Crystal; Space group; Case; Theory; Remark; Result
intermetallic Be12Nb; I4/mmm, no. 139; -; BLYP; -; electronic density of states near the Fermi level (within about 0.4 eV) 0.199 states/eV per atom
HfIrSn; -; (110) film, about 9 Å thick; PBEsol; -; electronic density of states near the Fermi level (within about 0.2 eV) 0.959 states/eV per atom
intermetallic VFe2Ni3; P4/mmm, no. 123; -; r2SCAN; -; "electronic density of states near the Fermi level (within about 0.4 eV) 0.685 states/eV per atom; spin polarization P close to the Fermi level -23.33 %; largest atomic spin magnetic moment 2.844 μB"
intermetallic La2Zn2In; P4/mbm, no. 127; -; PBEsol; -; formation enthalpy -0.40 eV per atom
BaPt4In6; P-6m2; Al substituting for In (12-fold site), 1 in 18; PET-MAD-S 1.6 (machine-learned potential); -; substitutional energy -0.20 eV
CaAl2Se4 (calcium aluminum selenide); -; (100) film, slab thickness of about 7 Å, indexed in the ordered cell, Se atoms nearest the surface replaced with S; PBEsol; -; electron affinity (EA) 3.19 eV
A15 Mo3Pt; -; -; PBEsol+DMFT; -; "maximum long-time d-shell magnetic moment in the paramagnetic phase 0.141 μB; largest instantaneous d-shell magnetic moment 1.778 μB"
P10Si7Sr; P1, no. 1; Te incorporated on the P sublattice (site 10 of 10), 2.5% Te substitution; r2SCAN; -; "unit-cell edge length a 6.185 Å; lattice parameter b 8.129 Å; c lattice constant 8.212 Å; avg. dopant–NN distance (3 neighbors) 2.592 Å; relative change in mean atomic volume 0.694 %"
intermetallic Ti6Ru5Ir; Immm, no. 71; (001) facet, 12.9 Å thin film; HSE06; -; electronic density of states near the Fermi level (within about 0.2 eV) 0.417 states/eV per atom
Cu2HgSnTe4 (copper mercury tin telluride); I-42m, no. 121; Bi incorporated on the Sn sublattice, 1 in every 4 substituted; PBEsol+D3; doubtful; "total magnetic moment per cell 0.013 μB; largest atomic spin magnetic moment 0.001 μB"
La4Rh3; I-43d; neutral Rh vacancy, 28-atom cell; PBEsol; doubtful: the average over energy may be far from the value at the Fermi level itself, and can even change the other way; electronic density of states near the Fermi level (within about 0.4 eV) 0.635 states/eV per atom
Y2Ni4AlSi3 (yttrium nickel aluminum silicide); P-4m2, no. 115; neutral Al antisite on the Y site, 30-atom simulation cell; LDA; -; electronic density of states near the Fermi level (within about 0.4 eV) 0.568 states/eV per atom
Mg4In3; Immm; (110) surface, 7.8 Å film; r2SCAN; doubtful; electronic density of states near the Fermi level (within about 0.2 eV) 0.343 states/eV per atom
intermetallic LaYPdCu; F-43m, no. 216; (110) facet, 10.0 Å thin film; HSE06; doubtful; electronic density of states near the Fermi level (within about 0.2 eV) 0.584 states/eV per atom
FeRh2Al3; P4/mmm; (101) surface, 8.3 Å film; LDA; -; work function φ 4.46 eV
intermetallic Rh5CuAl4; P4/mmm, no. 123; neutral Al antisite on the Cu site, 40-site supercell, all Δμ = 0 relative to the elemental phases; r2SCAN; -; energy of formation -2.64 eV
intermetallic Ir2Pd3; R-3m, no. 166; -; SevenNet-l3i5 (machine-learned potential); -; cell volume per atom 15.2 Å³ per atom
intermetallic PtAuAg2; Pmm2, no. 25; (110) facet, 6.9 Å thin film; PBEsol; -; calculated band gap Eg 0.00 eV
Ge2S9SeSn8; P1, no. 1; neutral Sn vacancy (site 3 of 8), 40-site supercell, all Δμ = 0 relative to the elemental phases; N12; doubtful: it includes the strain energy of another functional's geometry; energy of formation 0.29 eV
AsGa2In2P3; Pm, no. 6; neutral P vacancy (site 6 of 6), 32-atom simulation cell; r2SCAN; -; "mean outward relaxation of the nearest neighbours around the defect -0.173 Å; maximum displacement of a host atom from its unrelaxed position 0.513 Å"
YCuS2; P21/c; neutral H interstitial, 32-atom cell; DD-r2SCANH; -; "calculated largest energy gap near the Fermi level 1.286 eV; calculated energy of the lowest unoccupied state relative to the highest occupied state 0.951 eV; total magnetic moment per cell 1 μB; largest atomic spin magnetic moment 0.206 μB"
orthorhombic perovskite BiInO3; Pna2_1, no. 33; (010) facet, 8.4 Å thin film; PET-OMat-S (machine-learned potential); -; surface energy 0.78 J m⁻²
La3NPSb; P21/m; -; r2SCAN+SOC; doubtful: it includes the strain energy of another functional's geometry; formation enthalpy -1.58 eV per atom
intermetallic Ta3WMo2; Cmmm, no. 65; (100) facet, 4.6 Å thin film; PBEsol; -; work function φ 4.74 eV